DFT results

* alpha-Al2O3, substitutional lithium impurity at the aluminum site (Li_{Al}), spin magnetic moments of 1 and 0 μB in charge states -1 and -2, respectively: HISS (remark: such values missed their lab check) emission linewidth at 0 K for electron capture by the -1 charge state 0.84 eV
* Si, indium–platinum complex (In_{Si}–Pt_{Si}), spin magnetic moments of 0 and 1 μB in charge states +1 and 0, respectively: HISS (remark: such values missed their lab check) emission linewidth at 0 K for electron capture by the +1 charge state 0.11 eV, spectral width of the emission at T = 0 K (h⁺ capture, initial q = 0) 0.10 eV
* 4H-CSi (P63mc, hexagonal), silicon–oxygen complex (Si_{C}–O_{i}), at a cubic (k) C lattice site, total spin moment 1 μB in the +3 charge state and 0 μB in the +2 charge state: HISS (remark: one charge is never the lowest (negative U); such values missed their lab check) emission linewidth at 0 K for electron capture by the +3 charge state 0.44 eV
* baddeleyite (O2Zr), substitutional arsenic impurity at the zirconium site (As_{Zr}), spin magnetic moments of 1 and 0 μB in charge states -2 and -3, respectively: HSE06 (remark: one charge is never the lowest (negative U); the same atoms are lower as another defect; the host also self-traps holes; such values missed their lab check) spectral width of the emission at T = 0 K (h⁺ capture, initial q = -3) 0.50 eV
* wurtzite AlN (P63mc), S on N's site next to a vacancy of Al, net spin 2 μB at charge 0 and 1 μB at charge -1, in a metastable form at charge -1: DD-r2SCAN (remark: such values missed their lab check) emission linewidth at 0 K for electron capture by the 0 charge state 0.57 eV, spectral width of the emission at T = 0 K (h⁺ capture, initial q = -1) 0.57 eV
* HfZrO4 (Pc), F on O's site next to interstitial H, on the O site with 1 Hf + 2 Zr neighbours at a mean 2.11 Å, net spin 0 μB at charge +2 and 1 μB at charge +1: HSE06 (remark: one charge is never the lowest (negative U); the pair isn't bound at some charges; the host also self-traps holes; such values missed their lab check) spectral width of the emission at T = 0 K (h⁺ capture, initial q = +1) 0.56 eV
* GaN, phosphorus–vacancy complex (P_{N}–V_{N}), spin magnetic moments of 1 and 0 μB in charge states 0 and -1, respectively: DD-r2SCAN (remark: such values missed their lab check) spectral width of the emission at T = 0 K (h⁺ capture, initial q = -1) 0.40 eV
* baddeleyite-type HfO2, magnesium–hydrogen complex (Mg_{Hf}–H_{i}), spin magnetic moments of 1 and 0 μB in charge states -2 and -3, respectively, metastable in charge state -2: DD-r2SCAN (remark: one charge is never the lowest (negative U); the pair isn't bound at some charges; one vibration describes it poorly; the host also self-traps holes; such values missed their lab check) spectral width of the emission at T = 0 K (h⁺ capture, initial q = -3) 0.50 eV
* tetragonal rutile O2Sn, vacancy on the tin sublattice (V_{Sn}), spin magnetic moments of 1 and 0 μB in charge states -3 and -4, respectively: HISS (remark: an unsure charge correction; such values missed their lab check) spectral width of the emission at T = 0 K (h⁺ capture, initial q = -4) 0.55 eV
* beta-Ga2O3 (C2/m), Be on Ga's site, on the Ga site with 4 O neighbours at a mean 1.84 Å, net spin 1 μB at charge 0 and 0 μB at charge -1: HSE06 (remark: such values missed their lab check) emission linewidth at 0 K for electron capture by the 0 charge state 0.62 eV
* bixbyite In2O3 (Ia-3), Mo on In's site next to a vacancy of In, on the In site with 6 O neighbours at a mean 2.18 Å and the In site with 6 O neighbours at a mean 2.19 Å, net spin 1 μB at charge +1 and 0 μB at charge 0: DD-r2SCAN (remark: one charge is never the lowest (negative U); such values missed their lab check) emission linewidth at 0 K for electron capture by the +1 charge state 0.50 eV
* cubic O3Y2 (Ia-3, cubic), substitutional zinc impurity at the yttrium site (Zn_{Y}), at the Y site with 6 O neighbors (average distance 2.28 Å), spin moment 1 μB in the -2 charge state and 0 μB in the -3 charge state: DD-r2SCAN (remark: it has rearranged away from the named sites; one charge is never the lowest (negative U); the host also self-traps holes; such values missed their lab check) spectral width of the emission at T = 0 K (h⁺ capture, initial q = -3) 0.52 eV
* MgO, substitutional nickel impurity at the magnesium site (Ni_{Mg}), spin magnetic moments of 0 and 1 μB in charge states +2 and +1, respectively: HSE06 (remark: such values missed their lab check) emission linewidth at 0 K for electron capture by the +2 charge state 0.75 eV